Simulation summary

Crystal  Space group  Case  Method  Result  experiment
hexagonal AuNbS2  P63/mmc  no spin  r²SCAN+rVV10  volumetric mass density 7.93 g cm⁻³; energy of cohesion 5.14 eV per atom; DOS at EF 0.055 per eV per atom  -
tetragonal calcium nickel nitride (CaNiN)  P42/mmc  -  DFT-r2SCAN  volumetric mass density 4.28 g cm⁻³; energy of cohesion 4.60 eV per atom  -
orthorhombic LaMnFeS4  Imma  -  DFT-r2SCAN  volumetric mass density 3.98 g cm⁻³; energy of cohesion 4.63 eV per atom  -
rhombohedral BaTiSnO5  R3m  no spin  DFT-r2SCAN  volumetric mass density 6.26 g cm⁻³; energy of cohesion 5.78 eV per atom  -
tetragonal TiSn3Sb5  P4/m  -  r²SCAN+rVV10  volumetric mass density 7.01 g cm⁻³; formation energy ΔEcp relative to the most competing phases 72 meV per atom; energy of cohesion 3.34 eV per atom; DOS at EF 0.51 per eV per atom  -
monoclinic TaNb2Se5  P21/m  -  r²SCAN+rVV10  volumetric mass density 7.44 g cm⁻³; formation energy ΔEcp relative to the most competing phases -6 meV per atom; energy of cohesion 5.44 eV per atom; DOS at EF 0.37 per eV per atom  -
monoclinic FeReF7  C2/c  -  r²SCAN+U+rVV10  volumetric mass density 4.64 g cm⁻³; formation energy ΔEcp relative to the most competing phases 49 meV per atom  -
tetragonal BaHf5Sn3  P4/mmm  -  DFT-r2SCAN  volumetric mass density 10.05 g cm⁻³; formation energy ΔEcp relative to the most competing phases 136 meV per atom; energy of cohesion 5.16 eV per atom; DOS at EF 0.82 per eV per atom  -
orthorhombic YCrS3  Pnma  -  r²SCAN+rVV10  volumetric mass density 4.18 g cm⁻³; formation energy ΔEcp relative to the most competing phases 15 meV per atom; energy of cohesion 5.20 eV per atom  -
LiFe2Mo3N6  Cmcm  -  DFT-PBEsol  volumetric mass density 7.36 g cm⁻³; formation energy ΔEcp relative to the most competing phases 90 meV per atom; DOS at EF 0.14 per eV per atom  -
orthorhombic BiFe3O6  Pna21  -  r²SCAN+U  volumetric mass density 6.47 g cm⁻³; formation energy ΔEcp relative to the most competing phases 42 meV per atom  -
Y2Ni2O5  P2/m  -  r²SCAN+U  volumetric mass density 5.92 g cm⁻³; formation energy ΔEcp relative to the most competing phases 135 meV per atom  -
ScGaN2  Pmc21  -  DFT-r2SCAN  volumetric mass density 4.63 g cm⁻³; formation energy ΔEcp relative to the most competing phases 200 meV per atom; energy of cohesion 5.33 eV per atom  -
monoclinic Sc3MoN5  P2/m  -  DFT-r2SCAN  volumetric mass density 4.56 g cm⁻³; formation energy ΔEcp relative to the most competing phases 114 meV per atom; energy of cohesion 6.12 eV per atom; DOS at EF 0.08 per eV per atom  -
GaSi2  P-3m1  -  DFT-r2SCAN  volumetric mass density 3.37 g cm⁻³; formation energy ΔEcp relative to the most competing phases 194 meV per atom; energy of cohesion 3.86 eV per atom; DOS at EF 0.19 per eV per atom  -
cubic Ta6AlBi  F4132  -  DFT-r2SCAN  volumetric mass density 14.88 g cm⁻³; formation energy ΔEcp relative to the most competing phases 103 meV per atom; energy of cohesion 6.72 eV per atom; DOS at EF 0.99 per eV per atom  -
rhombohedral ZrW  R-3m  -  DFT-r2SCAN  volumetric mass density 11.72 g cm⁻³; formation energy ΔEcp relative to the most competing phases 149 meV per atom; energy of cohesion 6.78 eV per atom; DOS at EF 0.96 per eV per atom  -
trigonal NiTiMoO6  P-31c  -  r²SCAN+U  volumetric mass density 5.38 g cm⁻³; formation energy ΔEcp relative to the most competing phases 90 meV per atom  -
Ca4VO5  C2/m  -  DFT-r2SCAN  volumetric mass density 3.77 g cm⁻³; formation energy ΔEcp relative to the most competing phases 36 meV per atom; energy of cohesion 5.72 eV per atom  -
α-MnS  Fm-3m  -  r²SCAN+rVV10  volumetric mass density 4.24 g cm⁻³; energy of cohesion 4.36 eV per atom  density 3.99 g/cm³ (cubic, theoretical density), cohesive energy 185 kcal/mol (six-coordinate structure)
orthorhombic Zn2TiTe4  Pnnm  -  r²SCAN+rVV10  volumetric mass density 5.90 g cm⁻³; formation energy ΔEcp relative to the most competing phases 47 meV per atom; energy of cohesion 3.23 eV per atom; DOS at EF 0.18 per eV per atom  -
hexagonal CaScCF  P63mc  -  DFT-r2SCAN  volumetric mass density 2.99 g cm⁻³; formation energy ΔEcp relative to the most competing phases 111 meV per atom; energy of cohesion 5.44 eV per atom  -
hexagonal Y3CuAs2O2  P-6m2  -  r²SCAN+rVV10  volumetric mass density 5.90 g cm⁻³; formation energy ΔEcp relative to the most competing phases 73 meV per atom; energy of cohesion 5.95 eV per atom; DOS at EF 0.10 per eV per atom  -
TiPd3Si3  P-62m  -  DFT-r2SCAN  volumetric mass density 7.54 g cm⁻³; formation energy ΔEcp relative to the most competing phases 94 meV per atom; energy of cohesion 5.00 eV per atom; DOS at EF 0.39 per eV per atom  -
monoclinic MgBe2S3  Cc  -  DFT-r2SCAN  volumetric mass density 2.27 g cm⁻³; formation energy ΔEcp relative to the most competing phases 66 meV per atom; energy of cohesion 4.34 eV per atom  -
orthorhombic PaPt3B2  Cmmm  -  DFT-r2SCAN  volumetric mass density 16.16 g cm⁻³; formation energy ΔEcp relative to the most competing phases 352 meV per atom; energy of cohesion 6.36 eV per atom; DOS at EF 0.81 per eV per atom  -
tetragonal Ca3TiO5  P4/nmm  -  DFT-r2SCAN  volumetric mass density 3.09 g cm⁻³; formation energy ΔEcp relative to the most competing phases 60 meV per atom; energy of cohesion 6.08 eV per atom  -
triclinic Li5Mg3GeN5  P1  -  DFT-r2SCAN  volumetric mass density 2.91 g cm⁻³; formation energy ΔEcp relative to the most competing phases 35 meV per atom; energy of cohesion 3.61 eV per atom  -
monoclinic La2ZnZrO6  P21/c  -  r²SCAN+rVV10  volumetric mass density 6.65 g cm⁻³; energy of cohesion 6.69 eV per atom  -
monoclinic YBiIrSe5  Pm  -  r²SCAN+rVV10  volumetric mass density 7.20 g cm⁻³; formation energy ΔEcp relative to the most competing phases 61 meV per atom; energy of cohesion 4.42 eV per atom; DOS at EF 0.11 per eV per atom  -
monoclinic BiCu4O3  C2/m  no spin  r²SCAN+rVV10  volumetric mass density 8.11 g cm⁻³; energy of cohesion 4.08 eV per atom; DOS at EF 0.092 per eV per atom  -
orthorhombic gold(I) sulfide (Au2S)  Cmce  no spin  r²SCAN+rVV10  volumetric mass density 10.15 g cm⁻³; energy of cohesion 3.60 eV per atom  Au2S (cubic, Pn-3m): density 11 g/cm³ (298 K)